Computed values

Calculations on aurous cyanide [P6mm] with r2SCAN+rVV10 yield a mean Bader atomic volume of gold of 22.6 Å³, a mean Bader atomic volume of carbon of 9.7 Å³ and a mean Bader atomic volume of nitrogen of 16.3 Å³.